{"compound": "aminated monoclinic HfO2(001), with 3.8 bridging NH2 and 3.8 bridging OH per nm²", "system": "reaction N-H* + HfCl4 → N-HfCl3* + HCl, 1.06 nm² cell", "method": "r²SCAN+rVV10", "remark": "the slab has a lower form", "Bader atomic charge of the N atom taking part in the reaction, at the transition state [e]": -1.56, "Bader atomic charge of the H atom taking part in the reaction, at the transition state [e]": 0.37, "Bader atomic charge of the Hf atom taking part in the reaction, at the transition state [e]": 2.54, "Bader atomic charge of the Cl atom taking part in the reaction, at the transition state [e]": -0.46}